First-principles data

## MgZnGeO₄ (Cmc2₁)
r²SCAN results
remark: doubtful: the cell and its end members may not have kept one structure
energy of mixing ΔE_mix (reference states: Mg₂GeO₄ and Zn₂GeO₄, both in space group Cmc21): 0.527 meV per atom